Q: What does r2SCAN+rVV10 give for a shorted capacitor of tetragonal (P4mm) PbZr0.5Ti0.5O3 (001) between NbO2-ended SrNbO3(001) electrodes (17 cation planes thick, ending in PbO, ordered alloy, cubic perovskite SrNbO3 strained to fit the film, abrupt single-domain model, planes counted from the interface that the polarization points away from) (remark: not checked against measurements)?
A: The local cation–anion polar displacement normal to the interface at cation plane 7 is 0.47 angstrom, the local cation–anion polar displacement normal to the interface at cation plane 8 is 0.35 angstrom, the local cation–anion polar displacement normal to the interface at cation plane 9 is 0.46 angstrom, the local cation–anion polar displacement normal to the interface at cation plane 10 is 0.34 angstrom, the local cation–anion polar displacement normal to the interface at cation plane 11 is 0.45 angstrom and the local cation–anion polar displacement normal to the interface at cation plane 12 is 0.32 angstrom.

Task: estimate the scalar-relativistic r2SCAN result for a neutral Be atom interacting with a neutral Al atom in vacuum (μ < 0 if Al is δ−, lowest-energy electronic solution found).
Answer: net electric dipole at a pair distance of 0.6 Å 0.24 D, net electric dipole at a pair distance of 0.7 Å 0.28 D, net electric dipole at a pair distance of 0.8 Å 0.32 D, net electric dipole at a pair distance of 0.9 Å 0.41 D, net electric dipole at a pair distance of 1 Å 0.51 D and net electric dipole at a pair distance of 1.1 Å 0.57 D

Task: estimate the rev-vdW-DF2 result for Ge on Se's site in free-standing monolayer 1T-PtSe2 (remark: a lower bound, as the guest's own compounds aren't counted; not checked against measurements).
Answer: neutral-state formation energy, Pt-rich, relative to Ge in the cubic diamond structure (Fd-3m) 0.60 eV and neutral-state formation energy, Se-rich, relative to Ge in the cubic diamond structure (Fd-3m) 1.04 eV

Q: What does transition-state theory on r2SCAN+rVV10 give for p-toluidine adsorbed on Ru (0001), bare (simulation cell cross-section 1.01 nm²)?
A: The Arrhenius activation energy for molecular desorption (250 °C) is 3.61 eV, the log10 of the frequency factor for molecular desorption in s⁻¹ at 250 °C is 20.0, the log10 of the first-order rate constant for molecular desorption in s⁻¹ at 150 °C is -23.0, the log10 of the first-order rate constant for molecular desorption in s⁻¹ at 250 °C is -14.8, the log10 of the first-order rate constant for molecular desorption in s⁻¹ at 350 °C is -9.2 and the log10 of the first-order rate constant for molecular desorption in s⁻¹ at 450 °C is -5.2.